Calculated properties

Formula, Space group, Functional, Result
BiMn2PaO8, I-4m2, r2SCAN+U, electron effective mass 9.70 m_e
TiVInC, P6_3mc, r2SCAN, formation energy -0.61 eV/atom
Sr4BiSbO, I4mm, GW (G0W0 from r2SCAN), calculated least direct gap 2.15 eV; quasiparticle weight at valence top 0.77; quasiparticle weight at conduction bottom 0.79; calculated band gap with spin-orbit coupling 1.64 eV; calculated least direct gap with spin-orbit coupling 1.77 eV
RbAgTiBr6, P312, r2SCAN+rVV10, energy above hull 77 meV/atom; cohesive energy 3.22 eV/atom; density 3.93 g/cm³
Ag2NpO2(PO4)2, C2/m, HSE06, calculated band gap 1.80 eV
Er4Pt9Al24, P-1, r2SCAN, states at the Fermi level 0.19 per eV per atom
Ba5PbP2, I4/mcm, r2SCAN+rVV10, mean Bader basin volume (Ba) 32.5 Å³; mean Bader basin volume (Pb) 67.7 Å³; mean Bader basin volume (P) 37.9 Å³
C6H10O3, P-1, r2SCAN+rVV10, hole mass (at 8° from a) 1.6 m_e; hole mass (at 8° from the normal to the ac plane) 3.9 m_e; hole mass (at 5° from c) 12 m_e
CdPa2NpO8, I-4m2, r2SCAN, nearest neighbours (Pa–O) 2.29 Å; nearest neighbours (Np–O) 2.34 Å; nearest neighbours (Cd–O) 2.41 Å
NpRu2RhB2, Cmmm, r2SCAN, plasma frequency 3.62 eV; rms Fermi velocity 3.53 ×10⁵ m/s; resistivity times mean free path 15.8 ×10⁻¹⁶ Ω m²; lowest plasma frequency 3.06 eV; highest plasma frequency 4.50 eV; resistivity times mean free path along best axis 11.1 ×10⁻¹⁶ Ω m²
Tm3Ru, Pnma, r2SCAN, formation energy -0.41 eV/atom
V14WFe, Cmmm, r2SCAN, magnetic moment 0.13 μB/atom
LaPdCuGa, R3m, r2SCAN, field gradient Vzz (Ga) 7.28 ×10²¹ V/m²; field gradient's asymmetry (Ga) 0.00; quadrupole coupling size (Ga) 30.1 MHz; highest NQR line (Ga) 15.0 MHz
Fe10O9F11, P1, r2SCAN+U, distance to the next valence band of its spin 1.23 eV; distance to the valence top of the other spin 0.89 eV
La5Mg4Al, P4/mmm, r2SCAN, plasma frequency 2.37 eV; rms Fermi velocity 2.98 ×10⁵ m/s; resistivity times mean free path 29.0 ×10⁻¹⁶ Ω m²; lowest plasma frequency 1.44 eV; highest plasma frequency 2.72 eV; resistivity times mean free path along best axis 22.4 ×10⁻¹⁶ Ω m²
Zr4PtCu, I422, r2SCAN, nearest neighbours (Pt–Cu) 2.64 Å; nearest neighbours (Zr–Cu) 2.84 Å